gas-phase reaction Cr(hfac)3 + H2O → Cr(OH)(hfac)2 + Hhfac, hfac: hexafluoroacetylacetonato | PBE0-D3(BJ) | transition-state imaginary wavenumber (magnitude) 336 1/cm | r‡(O···H), breaking 1.518 angstrom | r‡(Cr···O), breaking 2.134 angstrom | forming O-H bond length in the transition state 1.060 angstrom | forming Cr-O bond length in the transition state 1.880 angstrom
gas-phase reaction Bi(NEt2)3 + H2O → Bi(NEt2)2(OH) + HNEt2 | PBE0-D3(BJ) | transition-state imaginary wavenumber (magnitude) 876 1/cm | r‡(O···H), breaking 1.274 angstrom | r‡(Bi···N), breaking 2.303 angstrom | forming N-H bond length in the transition state 1.218 angstrom | forming Bi-O bond length in the transition state 2.603 angstrom
gas-phase reaction Ge(iBu)4 → GeH(iBu)3 + Me2C=CH2 | PBE0-D3(BJ) | transition-state imaginary wavenumber (magnitude) 921 1/cm | r‡(C···H), breaking 1.387 angstrom | r‡(Ge···C), breaking 2.428 angstrom | forming Ge-H bond length in the transition state 1.724 angstrom
the gas-phase reaction BH2I → BH + HI | PBE0-D3(BJ) | transition-state imaginary wavenumber (magnitude) 510 1/cm | r‡(B···H), breaking 2.399 angstrom | r‡(B···I), breaking 2.899 angstrom | forming I-H bond length in the transition state 1.620 angstrom
gas-phase reaction P(NEtMe)3 + H2O → P(NEtMe)2(OH) + HNEtMe | PBE0-D3(BJ) | transition-state imaginary wavenumber (magnitude) 190 1/cm | r‡(O···H), breaking 1.555 angstrom | r‡(P···N), breaking 1.954 angstrom | forming N-H bond length in the transition state 1.066 angstrom | forming P-O bond length in the transition state 2.178 angstrom
gas-phase reaction Si(nPr)Cl3 → SiHCl3 + propene | PBE0-D3(BJ) | transition-state imaginary wavenumber (magnitude) 376 1/cm | r‡(C···H), breaking 1.940 angstrom | r‡(Si···C), breaking 2.078 angstrom | forming Si-H bond length in the transition state 1.534 angstrom
gas-phase reaction TiMe4 + H2S → TiMe3(SH) + CH4 | PBE0-D3(BJ) | transition-state imaginary wavenumber (magnitude) 691 1/cm | r‡(S···H), breaking 1.530 angstrom | r‡(Ti···C), breaking 2.220 angstrom | forming C-H bond length in the transition state 1.578 angstrom | forming Ti-S bond length in the transition state 2.708 angstrom
gas-phase reaction Al(N(CH3)2)2(EtCp) → AlH(N(CH3)2)(EtCp) + CH3NCH2 | PBE0-D3(BJ) | ν$_{imag}$ of the transition state (magnitude) 467 1/cm | d(C–H) at the transition state for the bond being cleaved 1.853 angstrom | d(Al–N) at the transition state for the bond being cleaved 1.989 angstrom | Al-H bond length in the transition state (forming bond) 1.704 angstrom
gas-phase reaction SiMe(OMe)3 + HF → SiMeF(OMe)2 + MeOH | PBE0-D3(BJ) | transition-state imaginary wavenumber (magnitude) 413 1/cm | r‡(F···H), breaking 1.289 angstrom | r‡(Si···O), breaking 1.819 angstrom | forming O-H bond length in the transition state 1.078 angstrom | forming Si-F bond length in the transition state 2.043 angstrom
gas-phase reaction V(NMe2)4 + H2O → V(NMe2)3(OH) + HNMe2 | PBE0-D3(BJ) | transition-state imaginary wavenumber (magnitude) 647 1/cm | r‡(O···H), breaking 1.147 angstrom | r‡(V···N), breaking 2.070 angstrom | forming N-H bond length in the transition state 1.346 angstrom | forming V-O bond length in the transition state 2.253 angstrom
gas-phase reaction NbO(NMe2)3 → Nb(O)H(NMe2)2 + MeN=CH2 | PBE0-D3(BJ) | transition-state imaginary wavenumber (magnitude) 156 1/cm | r‡(C···H), breaking 1.886 angstrom | r‡(Nb···N), breaking 2.421 angstrom | forming Nb-H bond length in the transition state 1.851 angstrom
gas-phase reaction Ge(OiPr)4 → GeH(OiPr)3 + Me2CO | PBE0-D3(BJ) | transition-state imaginary wavenumber (magnitude) 624 1/cm | r‡(C···H), breaking 1.521 angstrom | r‡(Ge···O), breaking 2.098 angstrom | forming Ge-H bond length in the transition state 1.670 angstrom
gas-phase reaction Al(vinyl)Cl2 → AlHCl2 + C2H2 | PBE0-D3(BJ) | transition-state imaginary wavenumber (magnitude) 683 1/cm | r‡(C···H), breaking 1.847 angstrom | r‡(Al···C), breaking 2.084 angstrom | forming Al-H bond length in the transition state 1.627 angstrom
gas-phase reaction AlH2(NiPr2) → AlH3 + iPrN=CMe2 | PBE0-D3(BJ) | transition-state imaginary wavenumber (magnitude) 595 1/cm | r‡(C···H), breaking 1.756 angstrom | r‡(Al···N), breaking 1.960 angstrom | forming Al-H bond length in the transition state 1.684 angstrom
the gas-phase reaction BeEt2 → BeHEt + C2H4 | PBE0-D3(BJ) | transition-state imaginary wavenumber (magnitude) 504 1/cm | r‡(C···H), breaking 1.765 angstrom | r‡(Be···C), breaking 1.837 angstrom | forming Be-H bond length in the transition state 1.398 angstrom
the gas-phase reaction Co(EtCp)2 + H2O → Co(EtCp)(OH) + EtCpH | PBE0-D3(BJ) (remark: a ground state's spin is unsure) | transition-state imaginary wavenumber (magnitude) 1110 1/cm | r‡(O···H), breaking 1.327 angstrom | r‡(Co···C), breaking 3.037 angstrom | forming C-H bond length in the transition state 1.303 angstrom | forming Co-O bond length in the transition state 1.881 angstrom
the gas-phase reaction Ru(EtCp)Et(CO)2 + NH3 → Ru(EtCp)(NH2)(CO)2 + C2H6 | PBE0-D3(BJ) | transition-state imaginary wavenumber (magnitude) 1174 1/cm | r‡(N···H), breaking 1.430 angstrom | r‡(Ru···C), breaking 2.395 angstrom | forming C-H bond length in the transition state 1.300 angstrom | forming Ru-N bond length in the transition state 2.111 angstrom
gas-phase reaction Mo(NtBu)2(StBu)2 + SiH4 → Mo(NtBu)2H(StBu) + SiH3(StBu) | PBE0-D3(BJ) | transition-state imaginary wavenumber (magnitude) 234 1/cm | r‡(Si···H), breaking 1.673 angstrom | r‡(Mo···S), breaking 2.509 angstrom | forming Mo-H bond length in the transition state 1.880 angstrom | forming S-Si bond length in the transition state 2.352 angstrom
gas-phase reaction SiH3OCH(CH2N(CH3)2)(CH3) → CH3N(CH3)CH2C(CH3)O + SiH4 | PBE0-D3(BJ) | ν$_{imag}$ of the transition state (magnitude) 538 1/cm | d(C–H) at the transition state for the bond being cleaved 1.632 angstrom | d(Si–O) at the transition state for the bond being cleaved 2.34 angstrom | Si-H bond length in the transition state (forming bond) 1.632 angstrom
gas-phase reaction Ga(NEt2)3 + HF → GaF(NEt2)2 + HNEt2 | PBE0-D3(BJ) | transition-state imaginary wavenumber (magnitude) 111 1/cm | r‡(F···H), breaking 1.042 angstrom | r‡(Ga···N), breaking 1.904 angstrom | forming N-H bond length in the transition state 1.428 angstrom | forming Ga-F bond length in the transition state 2.577 angstrom
gas-phase reaction Mo(NEt2)4 → MoH(NEt2)3 + EtN=CHMe | PBE0-D3(BJ) | transition-state imaginary wavenumber (magnitude) 609 1/cm | r‡(C···H), breaking 1.691 angstrom | r‡(Mo···N), breaking 1.956 angstrom | forming Mo-H bond length in the transition state 1.717 angstrom
the gas-phase reaction TiH(OtBu)3 → Ti(OtBu)2 + tBuOH | PBE0-D3(BJ) | transition-state imaginary wavenumber (magnitude) 1169 1/cm | r‡(Ti···H), breaking 1.865 angstrom | r‡(Ti···O), breaking 1.937 angstrom | forming O-H bond length in the transition state 1.180 angstrom
gas-phase reaction InMe2(NiPr2) → InHMe2 + iPrN=CMe2 | PBE0-D3(BJ) | transition-state imaginary wavenumber (magnitude) 754 1/cm | r‡(C···H), breaking 1.637 angstrom | r‡(In···N), breaking 2.291 angstrom | forming In-H bond length in the transition state 1.898 angstrom
gas-phase reaction Al(iPr-amd)I2 → Al(CH3)I2 + CH3CH(CH3)NC(CH3)NCHCH3, iPr-amd: N,N'-diisopropylacetamidinate | PBE0-D3(BJ) (remark: a bond opens before this saddle, over an unknown barrier) | ν$_{imag}$ of the transition state (magnitude) 436 1/cm | breaking C–C bond length in the transition state 1.993 angstrom | d(Al–N) at the transition state for the bond being cleaved 2.973 angstrom | Al-C bond length in the transition state (forming bond) 2.113 angstrom